Calculated properties

antiperovskite NiMn3N (space group Pm-3m, #221)
functional: r²SCAN
net magnetization μ₀M with unconstrained spin directions: 0.00 T
ΔE = E(FM) − E(lowest order, noncollinear included): 60 meV per magnetic atom

(11-20) HfBa6Te4S6 surface (space group P-3, #147)
functional: r2SCAN+rVV10
work function Φ: 3.2 eV

Sc2NbMo2C4H (space group R3m, #160)
functional: GGA-PBEsol
formation energy: -0.5 eV/atom

MgPo (space group P6_3mc, #186)
functional: AMSET without the carriers' screening of phonons (r2SCAN's bands fitted to HSE06's, with spin-orbit coupling)
μ_e (AMSET, 900 K): 182 cm² V⁻¹ s⁻¹
n-type PF_max at 900 K calculated with AMSET: 4.9 μW/(cm K²)
Seebeck coefficient calculated with AMSET at 900 K and an electron concentration of 10¹⁹ cm⁻³: -154 μV/K
maximum figure of merit zT under electron doping at 900 K using an assumed lattice thermal conductivity: 0.35
electron drift mobility along the second-best axis at T = 900 K from AMSET: 176 cm² V⁻¹ s⁻¹
polar optical phonon scattering rate of electrons in the pure crystal at 900 K: 84.5 per ps

CuAlSi (space group P63/mmc)
functional: r²SCAN
magnetization M: 0.0 μ_B/atom

Nb3Ir4In2Sb3 (space group P-43m)
functional: r2SCAN+rVV10
bulk modulus B: 178 GPa

AgCuP4 (space group P2_1/c, #14)
functional: GGA-PBEsol
volume per atom: 17 Å³ per atom

B3O3F3 (space group R-3c)
functional: BSE on r2SCAN
X-ray linear dichroism (XLD) at the oxygen K edge: 8.49 Mb
E_CBM − E_peak for the first O K-edge XANES peak (BSE): 3.6 eV

CdAlGe3Si3AsS (space group R3m)
functional: r²SCAN
magnetization M: 0.0 μ_B/atom

Nb3ZnMgLiN6 (space group C2, #5)
functional: r²SCAN
absolute reflectance anisotropy between polarizations at 633 nm: 8 points

AlMgSiP3 (space group Cm, #8)
functional: r²SCAN
magnetization M: 0.0 μ_B/atom

SrTeO3 (space group Pbca, #61)
functional: r²SCAN
magnetization M: 0.0 μ_B/atom

Mg3Ca3Li2NaSbAs2Te3 (space group P31m, #157)
functional: r²SCAN
crystallographic density D_x: 3.70 g/cm³
cohesive energy: 3.26 eV/atom

Ru3MoY2 (space group R-3m, #166)
functional: r²SCAN
remark: the magnetic order is undecided
magnetization M: 0.1 μ_B/atom

TiMgCl6 (space group P-31m, #162)
functional: r2SCAN+U+rVV10
volume per atom: 25 Å³ per atom

Cd2SbI (space group I-42d, #122), temperature: 300
functional: Boltzmann equation in r2SCAN+rVV10
mean phonon Γ/ω at 300 K (r2SCAN BTE): 8.00 %

Ti5ON4 (space group P6_3/mmc, #194)
functional: r²SCAN
crystallographic density D_x: 5.40 g/cm³
energy above the lowest-energy combination of other phases: 31 meV per atom
cohesive energy: 6.63 eV/atom
density of states at the Fermi level: 0.44 per eV per atom

(100) Gd2GeO5 surface (space group P2_1/c, #14)
functional: r²SCAN
surface energy per unit area: 0.6 J/m^2

Zn3Al2Ge3P8 (space group P-4)
functional: r²SCAN
crystallographic density D_x: 3.70 g/cm³
energy above the lowest-energy combination of other phases: 7 meV per atom
cohesive energy: 3.54 eV/atom

Nd3SrTe4 (space group R-3m, #166)
functional: r²SCAN
absolute reflectance anisotropy between polarizations at 633 nm: 21 points
mean interband contribution to Im ε between 800 and 2500 nm: 18.0
mean absorption cross section per unit volume of a small sphere in water at wavelengths from 700 to 1350 nm: 27.6 μm² per μm³
mean absorption cross section per unit volume of a small sphere in water at wavelengths from 400 to 700 nm: 12.9 μm² per μm³

AgSr2LaHf2Zr2O12 (space group P1), temperature: 300
functional: Boltzmann equation in PET-MAD, on a structure that the potential relaxed and DFT didn't
MLIP-BTE fraction of phonon thermal conductivity arising from intermode tunneling at 300 K: 33.60 %
four-phonon scattering rate normalized to the total rate for heat-carrying phonons at 300 K (BTE with MLP force constants): 8.4 %
MFP below which phonons contribute 50% of κ_lat at 300 K (ML potential, BTE): 3.4 nm
lattice thermal conductivity κ_a at 300 K (Boltzmann transport, ML potential): 1.94 W/(m K)
κ_L along b at 300 K (BTE, MLIP): 1.92 W/(m K)
lattice thermal conductivity along the c axis at 300 K (BTE, MLIP): 1.96 W/(m K)

Al3ZrC3 (space group P6_3/mmc, #194)
functional: r²SCAN
width of the transparency window above the lowest plasmon: 0.31 eV
energy width of the hyperbolic regime: 1.25 eV
metric chroma (C*): 9
perceptual lightness L*: 58
a*: -6
CIELAB b*: -6

AgYTe2 (space group P-42_1m, #113)
functional: r2SCAN+rVV10
formation energy: -1.1 eV/atom

AlCaB3O7 (space group Cmme, #67)
functional: Boltzmann equation in r2SCAN
ratio of coherence conductivity κ_c to total lattice thermal conductivity κ_L at 300 K (BTE with the r2SCAN functional): 7.28 %
ratio of κ_L in the most conductive direction to that in the least conductive at 300 K (Boltzmann transport, r²SCAN): 1.24
lattice thermal conductivity along the least conductive direction at 300 K (r2SCAN): 8.90 W/(m K)
mean phonon Γ/ω at 300 K (r2SCAN BTE): 1.45 %
directionally averaged lattice thermal conductivity κ_L at 300 K from the r2SCAN phonon BTE: 10.09 W/(m K)

NaV3O8 (space group P21/m), temperature: 300
functional: Boltzmann equation in PET-MAD, on a structure that the potential relaxed and DFT didn't
average phonon thermal conductivity at 300 K from Boltzmann transport with an ML potential: 2.76 W/(m K)
lattice thermal conductivity along the most conductive direction at 300 K from the Boltzmann transport equation with a machine-learned potential: 5.43 W/(m K)
lowest directional lattice thermal conductivity at 300 K from the Boltzmann transport equation with a machine-learning interatomic potential: 0.95 W/(m K)
highest-to-lowest directional ratio of lattice thermal conductivity κ_l at 300 K obtained by solving the BTE with a machine learning potential (MLP): 5.73
isotropic average of κ_l at 300 K in the absence of isotopic disorder (MLFF-based Boltzmann transport calculation): 2.77 W/(m K)
mean relative phonon linewidth at 300 K (BTE, machine-learning potential): 3.66 %

La(NH2)I2 (space group Cmcm)
functional: r2SCAN+D4
magnetization M: 0.0 μ_B/atom

L12 InMg3
functional: r²SCAN
calculated band gap: 0.0 eV
experiment: band gap = 0 eV (AuCu3 type, a metal, no gap)

InBa2NaTe3 (space group R3m, #160)
functional: r²SCAN
calculated smallest direct gap: 1.88 eV
calculated E_g^SOC: 1.49 eV

PtPdNd2O5 (space group Pm, #6)
functional: r²SCAN
remark: 4f moments left out
magnetization M: 0.0 μ_B/atom

PdOs15Si16 (space group R3, #146)
functional: r²SCAN
volume per atom: 13 Å³ per atom

Al2ScN3 (space group Pmn2_1, #31)
functional: r²SCAN
formation energy: -1.7 eV/atom

GaNaSe2 (space group C2/c, #15), spin-restricted
functional: r²SCAN
volume per atom: 25 Å³ per atom